Calculated properties

Calculations on O-vacancy defect in amorphous InGaZnO4 (Δμ = 0 relative to ½O2, EF = CBM, sample 5 with 168 atoms) with hybrid DFT (HSE06) (remark: a learned potential made the glass; not checked against measurements) yield a min. E_f over sites (charge state 0) of 2.71 eV.